Computed values

When Mo₃Co₃Al₂(101̄0) (R32, rhombohedral) (10.0 Å slab) is calculated with HSE12s (remark: doubtful: it includes the strain energy of another functional's geometry), the surface energy is 2.4 J/m². We ran PET-OMAD-S (machine-learned potential) on ZrAuZn₂(110) (Fm3̄m, cubic) (9.0 Å slab) and found that its surface energy is 1.3 J/m². When a (100) slab of dicalcium plumbide (Ca₂Pb) (Pnma, orthorhombic) (18.4 Å slab) is calculated with HSEsol (remark: doubtful: it includes the strain energy of another functional's geometry), the surface energy is 0.7 J/m². We ran DFT-LDA on PtGaS(001) (P2₁, monoclinic) (8.4 Å slab) (remark: doubtful: it includes the strain energy of another functional's geometry) and found that its surface energy is 0.8 J/m². We ran DFT (PBEsol) on Zr₂Sn(101̄0) (P6₃/mmc, hexagonal) (8.7 Å slab) and found that its surface energy is 1.8 J/m². We ran r2SCAN+rVV10 on CrRh₃(112̄0) (P6̄m2, hexagonal) (8.0 Å slab) (remark: doubtful: it includes the strain energy of another functional's geometry) and found that its surface energy is 3.2 J/m². We ran MACE-MPA-0 (machine-learned potential) on the (0001) surface of Er (P63/mmc) (8.6 Å film) and found that its surface energy is 0.1 J/m². When Ta₅Ru(110) (P4/mmm, tetragonal) (11.3 Å slab) is calculated with r2SCAN meta-GGA, the surface energy is 2.8 J/m². We ran DFT (PBEsol) on La₂Mn₂O₃Se₂(100) (I4/mmm, tetragonal) (8.1 Å slab) (remark: not the ground state) and found that its surface energy is 0.8 J/m². When WFePt₂(110) (P4/mmm, tetragonal) (5.8 Å slab) is calculated with MACE-MPA-0 (machine-learned potential), the surface energy is 2.3 J/m². When Ta₅Pd(110) (P4/mmm, tetragonal) (7.0 Å slab) is calculated with EAM (force field), the surface energy is 1.9 J/m². When CrIr₃(111) (Pm3̄m, cubic) (4.4 Å slab) is calculated with r2SCAN meta-GGA (remark: doubtful), the surface energy is 2.5 J/m².